At the B2GP-PLYP-D3(BJ)//ωB97X-D3(BJ) level, the gas-phase dipolar dissociation e⁻ + Pt(OH) → Pt⁺ + OH⁻ + e⁻ (remark: not checked against measurements) shows a thermochemical threshold at 0 K of 10.17 eV.
At the ωB97M-V//ωB97X-D3(BJ) level, the gas-phase dissociative electron attachment e⁻ + Al(iPr)Cl2 → Al(iPr)Cl⁻ + Cl (remark: not checked against measurements) shows a thermochemical threshold at 0 K of 3.50 eV.
At the r²SCAN-D4//ωB97X-D3(BJ) level, the ion-pair process e⁻ + AuCl(N2) → [AuCl]⁻ + [N2]⁺ + e⁻ (gas phase) (remark: not checked against measurements) shows a thermochemical threshold at 0 K of 14.77 eV.
According to B2GP-PLYP-D3(BJ)//ωB97X-D3(BJ), CrOF⁻ formation by electron attachment to gas-phase CrOF2 with loss of a neutral fluorine atom (remark: not checked against measurements; spin-contaminated) has a thermochemical threshold at 0 K of 3.14 eV.
According to PBE0-D3(BJ)//ωB97X-D3(BJ), the gas-phase ion-pair formation e⁻ + W(NtBu)(NMe2)2 → W(NtBu)(NMe2)⁺ + NMe2⁻ + e⁻ (remark: not checked against measurements; a ground state's spin is unsure) has a thermochemical threshold at 0 K of 9.62 eV.
According to r²SCAN-D4//ωB97X-D3(BJ), Cl⁺ fragment ion production via e⁻ + Y(SiH3)Cl2 → Y(SiH3)Cl + Cl⁺ + 2e⁻ in the gas phase (remark: not checked against measurements) has a thermochemical threshold at 0 K of 18.38 eV.
At the CCSD(T)//ωB97X-D3(BJ) level, the gas-phase dissociative ionization e⁻ + 1,4-C6H4(NH2)2 → C6H6N⁺ (SMILES Nc1cc[c]cc1) + NH2 + 2 e⁻ (parent molecule: 1,4-diaminobenzene) shows a thermochemical threshold at 0 K of 12.07 eV.
At the r²SCAN-D4//ωB97X-D3(BJ) level, the gas-phase dissociative electron attachment e⁻ + BH2(SiMe3) → BH(SiMe3)⁻ + H (remark: not checked against measurements) shows a thermochemical threshold at 0 K of 3.05 eV.
According to B2GP-PLYP-D3(BJ)//ωB97X-D3(BJ), the gas-phase dissociative electron attachment e⁻ + SiMe2(NH2) → SiMe2⁻ + NH2 (remark: not checked against measurements) has a thermochemical threshold at 0 K of 3.06 eV.
According to B2GP-PLYP-D3(BJ)//ωB97X-D3(BJ), the gas-phase dissociative ionization e⁻ + WCp2 → WCp + Cp⁺ + 2 e⁻ (remark: not checked against measurements; a ground state's spin is unsure; a structure keeps a stray imaginary mode) has a thermochemical threshold at 0 K of 14.29 eV.
According to PBE0-D3(BJ)//ωB97X-D3(BJ), the gas-phase dissociative electron attachment e⁻ + GaMe(tBu) → GaMe + tBu⁻ (remark: not checked against measurements) has a thermochemical threshold at 0 K of 1.17 eV.
At the r²SCAN-D4//ωB97X-D3(BJ) level, the O⁻ + VBr⁺ ion-pair channel of gas-phase VOBr under electron impact (remark: not checked against measurements; an electronic state is unsure) shows a thermochemical threshold at 0 K of 12.38 eV.
At the CCSD(T)//ωB97X-D3(BJ) level, FeOF⁻ formation by electron attachment to gas-phase FeOF2 with loss of a neutral fluorine atom (remark: not checked against measurements; some of this molecule's thresholds have a large triples correction) shows a thermochemical threshold at 0 K of 1.35 eV.
At the ωB97M-V//ωB97X-D3(BJ) level, the gas-phase ion-pair formation e⁻ + InCl2(NHtBu) → InCl2⁻ + NHtBu⁺ (rearranged) + e⁻ (remark: not checked against measurements) shows a thermochemical threshold at 0 K of 4.36 eV.
According to B2GP-PLYP-D3(BJ)//ωB97X-D3(BJ), the gas-phase dissociative ionization e⁻ + Ta(NtBu)Br → Ta(NtBu) + Br⁺ + 2 e⁻ (remark: not checked against measurements; includes a large, rough spin-orbit shift; a ground state's spin is unsure) has a thermochemical threshold at 0 K of 15.59 eV.
According to ωB97M-V//ωB97X-D3(BJ), the gas-phase reaction e + B(CO) → CO⁺ + B + 2e (remark: not checked against measurements; unsure, as CCSD(T) disagrees) has a thermochemical threshold at 0 K of 15.15 eV.
According to ωB97M-V//ωB97X-D3(BJ), the gas-phase dissociative electron attachment e⁻ + dmamp → (CH3)2NCH2C(CH3)2 + O⁻ (parent molecule: 1-dimethylamino-2-methyl-2-propoxyl radical) (remark: not checked against measurements) has a thermochemical threshold at 0 K of 2.49 eV.
According to B2GP-PLYP-D3(BJ)//ωB97X-D3(BJ), the gas-phase dissociative ionization e⁻ + SeMe(CF3) → Se(CF3)⁺ + CH3 + 2 e⁻ (remark: not checked against measurements) has a thermochemical threshold at 0 K of 12.67 eV.
At the r²SCAN-D4//ωB97X-D3(BJ) level, the gas-phase ion-pair formation e⁻ + HfCl(OMe)3 → Hf(OMe)3⁺ + Cl⁻ + e⁻ (remark: not checked against measurements) shows a thermochemical threshold at 0 K of 7.80 eV.
According to B2GP-PLYP-D3(BJ)//ωB97X-D3(BJ), the gas-phase dissociative electron attachment e⁻ + MgCl(OMe) → MgCl⁻ + OCH3 (remark: not checked against measurements) has a thermochemical threshold at 0 K of 2.55 eV.
According to CCSD(T)//ωB97X-D3(BJ), F-atom loss on electron ionization of gaseous WHF (products: WH⁺ + F + 2 e⁻) (remark: not checked against measurements) has a thermochemical threshold at 0 K of 13.57 eV.
At the ωB97M-V//ωB97X-D3(BJ) level, the gas-phase ion-pair formation e⁻ + MoCl3(NMe2) → MoCl3⁻ + NMe2⁺ + e⁻ (remark: not checked against measurements; a ground state's spin is unsure; the ion is taken intact, though it has a lower isomer) shows a thermochemical threshold at 0 K of 9.07 eV.
According to r²SCAN-D4//ωB97X-D3(BJ), the gas-phase DEA channel (SiF3)2O + e⁻ → SiF3O + SiF3⁻ (parent molecule: hexafluorodisiloxane) (remark: not checked against measurements) has a thermochemical threshold at 0 K of 4.00 eV.
At the ωB97M-V//ωB97X-D3(BJ) level, the gas-phase electron-impact dissociative ionization e + CH2FCHF2 → CHF2⁺ + CH2F + 2e (parent molecule: 1,1,2-trifluoroethane) shows a thermochemical threshold at 0 K of 12.60 eV.